Computed values

At the SCAN level, ordered Cs0.5Rb1.5PdTe2 [No. 5] (remark: doubtful: it includes the strain energy of another functional's geometry) shows a mixing energy relative to Cs2PdTe2 and Rb2PdTe2 in the Immm structure of 3.642 meV atom⁻¹.